formula & symmetry & case & theory & remark & result \\
\hline
Zn2TeSe & P3m1 & Al on Zn's site, site 1b at 1/3 2/3 0.47, in the growth that favours it most & r2SCAN+rVV10 with HSE06 band edges & - & E_form at the VBM (q = +1) -0.69 eV; E_form at the VBM (q = 0) 0.79 eV \\
chalcopyrite GaAgSe2 & - & Ga antisite on the Ag site (Ga_Ag), in the growth that favours it most & r2SCAN+rVV10 with HSE06 band edges & further charges may be stable & E_form at the VBM (q = +2) -0.37 eV; E_form at the VBM (q = +1) 0.59 eV; E_form at the VBM (q = 0) 1.58 eV \\
CaGeB2O6 & R-3 & H interstitial (H_i) & r2SCAN with HSE06 band edges & - & E(+/-) - E_VBM 4.29 eV; E_CBM - E(+/-) 2.41 eV \\
MgNbRu2 & P4/mmm & (001) surface, ending in Ru over Nb & r2SCAN meta-GGA & - & work function Φ 3.83 eV \\
C6H8MnN10O2 & Aea2 & - & r2SCAN+rVV10 & - & bulk layer spacing d 6.04 angstrom; minimum interatomic separation between neighbouring layers 2.09 angstrom \\
CaB3O3(OH)5·H2O & P-1 & (001) face, terminated by H over H and O3H2 & r2SCAN+rVV10 & - & surface formation energy 0.28 J/m2 \\
Y2C3N6 & C2/m & substitutional Ca on the Y site (Ca_Y), in equilibrium with the phases into which the crystal would decompose & r2SCAN with HSE06 band edges & further charges may be stable & E_form at the VBM (q = 0) 2.05 eV; E_form at the VBM (q = -1) 2.96 eV \\
C12H12Dy2N2O16 & P-1 & (10-1) face, terminated by H (out of HO) over H (out of DyH), a half layer of O, H, O, a half layer of O, Dy (out of DyH), 2 C, O (out of HO) and H, from the bulk band edges & r2SCAN+rVV10 & 4f levels left out & EA 3.49 eV \\
Al6Tc & Cmcm & (110) face, terminated by Al over 2 Al & r2SCAN meta-GGA & - & tensile surface stress τ averaged over in-plane directions 1.4 N/m \\
K2OHBr & P21/m & interstitial H (H_i) & r2SCAN with HSE06 band edges & - & ZPL energy for hole capture by the 0 charge state 3.42 eV; reorganisation energy λ for hole capture by a centre of charge 0 3.14 eV; ⟨ħω⟩ (h⁺ capture, initial q = 0) 153 meV; classical nonradiative hole-trapping barrier (defect charge 0 before capture) 0.01 eV \\
C & Fd-3m & Be on C's site next to Sn on C's site & r2SCAN meta-GGA & - & binding energy (Be_C (q = +1) + Sn_C (q = 0) → (Be_C–Sn_C) (q = +1), energy cost of separating the pair) 5.77 eV; binding energy (Be_C (q = 0) + Sn_C (q = 0) → (Be_C–Sn_C) (q = 0), energy cost of separating the pair) 5.43 eV; binding energy (Be_C (q = -1) + Sn_C (q = 0) → (Be_C–Sn_C) (q = -1), energy cost of separating the pair) 1.79 eV; binding energy (Be_C (q = -2) + Sn_C (q = 0) → (Be_C–Sn_C) (q = -2), energy cost of separating the pair) -1.18 eV \\
ordered W0.5Mo0.5S2 & Cmm2 & missing S atom (v_S), site 4e at 0 0.12 0.33 & DD-RSH-CAM & - & E(0/-) - E_VBM 0.82 eV; E_CBM - E(0/-) 0.75 eV \\
CoNa3O3 & P-1 & (001) face, terminated by Na over O & r2SCAN+U & - & surface formation energy 0.71 J/m2 \\
Mg3SrSiN4 & I41/a & substitutional Eu on the Sr site (Eu_Sr) & r2SCAN with HSE06 band edges & - & number of unpaired electrons in the +1 charge state 6; number of unpaired electrons in the 0 charge state 7; number of unpaired electrons in the -1 charge state 8 \\
BaAsSe3 & P21/c & missing Se atom (v_Se), site 4e at 0.36 0.5 0.27 & DD-RSH-CAM & - & E(2+/+) - E_VBM 0.10 eV; E_CBM - E(2+/+) 2.76 eV; E(+/0) - E_VBM 0.38 eV; E_CBM - E(+/0) 2.48 eV \\
InGaAs2 & I-42d & interstitial H & DD-RSH-CAM & further charges may be stable & E(+/-) - E_VBM 0.99 eV; E_CBM - E(+/-) 0.00 eV \\
MgZn7O8 & P3m1 & (10-10) surface, ending in MgZnO2 over Zn2O2, from the bulk band edges & r2SCAN meta-GGA & - & E_vac − E_VBM 5.66 eV \\
CsCl-type GaRh & - & (111) face, terminated by a half layer of Rh over Ga & r2SCAN meta-GGA & - & surface formation energy 1.59 J/m2 \\
TlBi2 & P6/mmm & (10-10) surface, ending in half a plane of Tl over Bi & r2SCAN+rVV10 & - & tensile surface stress τ averaged over in-plane directions 0.1 N/m \\
columbite-type MgV2O6 & Pbcn & Mo on V's site & r2SCAN with HSE06 band edges & further charges may be stable & number of unpaired electrons in the +1 charge state 0.00; number of unpaired electrons in the 0 charge state 1 \\
Ni4YSi & Cmmm & (001) face, terminated by YNi2 over Ni2Si & r2SCAN meta-GGA & - & work function Φ 4.21 eV \\
Ca4Ta2O9 & P21/c & Tm on Ca's site, site 2d at 0.5 0 0.5, in the growth that favours it most & r2SCAN with HSE06 band edges & further charges may be stable & ΔHf (EF = E_VBM + Eg/2) -1.63 eV \\
CdCuAgSiTe4 & I-4 & substitutional P on the Si site (P_Si), in the growth that favours it most & r2SCAN+rVV10 with HSE06 band edges & - & E_form at the VBM (q = +1) 0.91 eV; E_form at the VBM (q = 0) 1.49 eV; E_form at the VBM (q = -1) 2.45 eV \\
C4H12N2O10P2V2 & P21/c & (011) surface, ending in O over H, from the bulk band edges & HSE06 hybrid DFT & - & EA 2.87 eV \\
beta-Ga2O3 & - & C–Be complex (C_O–Be_Ga) & HSE06 hybrid DFT & Be_Ga–C_O(+5) has rearranged away from the named sites; Be_Ga–C_O(+5) may not be converged & net magnetic moment of the defect with charge +5 0 μ_B \\
bixbyite Dy2O3 & - & Al interstitial (Al_i) & HSE06 hybrid DFT & - & ZPL energy for hole capture by the +2 charge state 4.22 eV; reorganisation energy λ for hole capture by a centre of charge +2 1.05 eV; ⟨ħω⟩ (h⁺ capture, initial q = +2) 49 meV; Huang–Rhys factor (lower bound) for hole capture in the +2 charge state 21.4; classical nonradiative hole-trapping barrier (defect charge +2 before capture) 2.39 eV; Eem (radiative h⁺ capture, initial charge +2) 3.17 eV \\
Fe3UB2 & P6/mmm & (11-20) face, terminated by a half layer of Fe over UFeB2 & r2SCAN meta-GGA & - & surface formation energy 2.55 J/m2 \\
ZnSnSb1.5As0.5 & I-42d & random mixed crystal & r2SCAN+rVV10 & - & E_f -0.11 eV atom⁻¹ \\
Bi2WO6 & Pca21 & Cr on W's site & r2SCAN with HSE06 band edges & - & E(0/-) - E_VBM 1.90 eV; E_CBM - E(0/-) 1.46 eV; E(-/2-) - E_VBM 2.02 eV; E_CBM - E(-/2-) 1.34 eV; E(2-/3-) - E_VBM 2.12 eV; E_CBM - E(2-/3-) 1.24 eV \\
Au2Cs3Br11 & P21/c & (010) face, terminated by Br over a half layer of Br, Br, Cs, Br, Br, Au, a half layer of Br and Cs, from the bulk band edges & r2SCAN+rVV10 & - & EA 6.16 eV \\
YbPdPb & P-62m & (11-20) surface, ending in Pd (out of 3 Pd) over 2 Pb & r2SCAN meta-GGA & - & work function Φ 4.24 eV \\
CaCr1.5Al0.5O4 & Pnma & random mixed crystal & r2SCAN+U & - & mean Cr–O NN distance 2.01 angstrom; mean Al–O NN distance 1.95 angstrom \\